First-principles data

Q: What does BEEF-vdW give for La5AuSn2 (space group Pbam)?
A: The near-Fermi-level density of states (DOS, window half-width ≈ 0.4 eV) is 1.134 states/eV per atom.

Q: What does AM05 give for a Ni-on-Cu substitution (Ni_{Cu}) (4-fold site) in Ca2MgCu3As4 (space group P-4m2) (1 in 12)?
A: The near-Fermi-level density of states (DOS, window half-width ≈ 0.4 eV) is 0.217 states/eV per atom.

Q: What does r²SCAN give for Mo3CP (space group Cmcm)?
A: The near-Fermi-level density of states (DOS, window half-width ≈ 0.4 eV) is 0.659 states/eV per atom.

Task: estimate the HSE result for neutral N at an interstitial site (N_{i}) in MgRhSi2 (space group Cmcm) (32-atom cell).
Answer: near-Fermi-level density of states (DOS, window half-width ≈ 0.4 eV) 0.207 states/eV per atom

Task: estimate the r2SCAN+SOC result for LaPt4Zn (space group Cmmm).
Answer: near-Fermi-level density of states (DOS, window half-width ≈ 0.4 eV) 0.430 states/eV per atom

Task: estimate the r²SCAN result for Yb9Si13Ge2 (space group Cm) (middle pair) (remark: doubtful).
Answer: near-Fermi-level density of states (DOS, window half-width ≈ 0.4 eV) 3.804 states/eV per atom and energy of the pair relative to the two isolated defects -0.029 eV

Q: What does HSE give for a Sc-on-Y substitution (Sc_{Y}) in cubic double perovskite Ba2YMoO6 (1 in 4)?
A: The near-Fermi-level density of states (DOS, window half-width ≈ 0.4 eV) is 0.323 states/eV per atom.

Task: estimate the GGA-PBEsol result for Fe substituting for Co (next to 6 Co and 6 Cu) in Co4NiCu3 (space group R-3m) (1 in 16).
Answer: near-Fermi-level density of states (DOS, window half-width ≈ 0.4 eV) 1.061 states/eV per atom, spin polarization ratio near the Fermi energy -63.74 %, net μ_spin per cell 27.89 Bohr magnetons and maximum local spin moment 2.605 Bohr magnetons

Q: What does r²SCAN give for a Mn-on-Si substitution (Mn_{Si}) in B2 RuSi (1 in 16)?
A: The near-Fermi-level density of states (DOS, window half-width ≈ 0.4 eV) is 0.177 states/eV per atom, the spin polarization ratio near the Fermi energy is 20.12 %, the net μ_spin per cell is 4.363 Bohr magnetons and the maximum local spin moment is 3.842 Bohr magnetons.

Q: What does TASK give for Ir2HgO6 (space group P-31m)?
A: The near-Fermi-level density of states (DOS, window half-width ≈ 0.4 eV) is 0.574 states/eV per atom, the spin polarization ratio near the Fermi energy is -3.93 % and the maximum local spin moment is 0.655 Bohr magnetons.

Task: estimate the r²SCAN result for a neutral missing Pd atom (v_{Pd}) (site 1 of 4) in Pd5Bi2 (space group P-1) (28-atom cell).
Answer: near-Fermi-level density of states (DOS, window half-width ≈ 0.4 eV) 0.477 states/eV per atom

Q: What does HSE give for an Au-on-Cu substitution (Au_{Cu}) (site 3 of 3) in ScHf2Cu9 (space group C2/m) (1 in 27)?
A: The near-Fermi-level density of states (DOS, window half-width ≈ 0.4 eV) is 0.595 states/eV per atom.